a calculation of effective masses (r²SCAN on HSE06's structure, without spin-orbit coupling) predicts that monoclinic Al₂Se₃ (space group Cc) has a smallest principal effective mass of holes of 0.60 m₀, a mh* along the heaviest direction of 5.05 m₀, a vertical energy spacing from the valence band edge to the next band below of 0.93 eV, a smallest splitting between the lowest and next conduction bands near the conduction band minimum of 0.41 eV and a smallest separation ΔE_min to the next band for near-edge hole states of 0.61 eV.